Computed values

According to rev-vdW-DF2, SiH₂F₂* -> SiHF₂* + H* on δ-Ni₂Si(100) with Ni termination, in the b < a < c setting (remark: this method missed its lab check; it probably has a faster way to split) has an ETS − EIS, with the adsorbed reactant as initial state of 0.12 eV and an ETS − E(gas-phase reactant) of -1.65 eV.

According to HSE06 (partly with r2SCAN force constants) + T-matrix and Boltzmann transport, Ta_In in ZnInGaO₄ (R3m) (orientationally averaged, ordered configuration, 1×10²⁰ cm⁻³ defects in the +2 charge state, without scattering by free carriers) (remark: the same calculation in r2SCAN missed its lab check on dopants that give free carriers; the defect's scattering is probably a little low; the real, disordered material conducts heat much less well) has a phonon thermal conductivity kph at 300 K for a Casimir length of 20 nm of 5.02 W m⁻¹ K⁻¹, a phonon thermal conductivity kph at 300 K for a Casimir length of 100 nm of 8.41 W m⁻¹ K⁻¹ and a phonon thermal conductivity kph at 300 K for a Casimir length of 1000 nm of 13.9 W m⁻¹ K⁻¹.

At the PBE0-D3(BJ)//ωB97X-D3(BJ) level, the gas-phase dissociation ScCl3(NHMe2) → ScCl3 + HNMe2 (remark: not checked against measurements) shows a bond strength (BDE, 0 K) of 1.79 eV.

At the harmonic transition-state theory on r2SCAN+rVV10//rev-vdW-DF2 level, the reaction MoCl* → Mo* + Cl* on Mo/N-terminated β-Mo2N(001) (remark: the same calculation in rev-vdW-DF2 missed its lab check on barriers) shows a log₁₀ of the forward rate constant kf (s⁻¹) at 200 °C of 6.5, a log₁₀ of the forward rate constant kf (s⁻¹) at 300 °C of 7.5, a log₁₀ of the forward rate constant kf (s⁻¹) at 400 °C of 8.2 and a log10(k_rev/s⁻¹) at 300 °C, per site at unit coverages of 12.2.